Calculated properties

| formula | symmetry | case | functional | remark | result |
|---|---|---|---|---|---|
| diamond-cubic Ge | Fd-3m | Sn on Ge's site next to interstitial H, at the measured lattice, charge -1, C3v symmetry, local vibrational mode: the 2nd highest of 2, a bend or wag of H across its bond to Ge, 2-fold degenerate | r2SCAN | the cell may be too small | mode kinetic energy fraction on the defect H 0.99 |
| wurtzite gallium nitride | P6$_3$mc | lithium–indium complex (Li$_{\mathrm{Ga}}$–In$_{\mathrm{Ga}}$), charge -2, Cs symmetry, local vibrational mode: the 6th highest of 9, mostly of atoms other than the defect's Li, in a phonon gap | r2SCAN | - | mode kinetic energy fraction on N at 2.03 Å from the defect Li atom (higher value of 2 such neighbors) 0.27; squared amplitude of the normalised mass-weighted eigenvector on one N atom at a distance of 2.02 Å from the defect Li 0.20; kinetic energy distribution (KED) fraction for the more weakly contributing of 2 N atoms located 2.03 Å from the defect Li 0.15; squared amplitude of the normalised mass-weighted eigenvector on one N atom at a distance of 1.99 Å from the defect Li 0.09; mode kinetic energy fraction on the defect Li 0.05 |
| hafnium oxide | Pca2$_1$ | carbon–carbon complex (C$_{\mathrm{O}}$–C$_{\mathrm{O}}$), charge -2, at a 3-fold site of O and a 4-fold site of O, C1 symmetry, local vibrational mode: the highest of 2, mainly a stretch of C-C | r2SCAN | - | KE(C)/KE(mode) for one of the defect's two C atoms 0.55; modal KE fraction on the other defect C 0.44 |